Computed values

DFT (r2SCAN) gives Ti6AuSn [Pm-3] a formation energy from the elements of -0.36 eV/atom.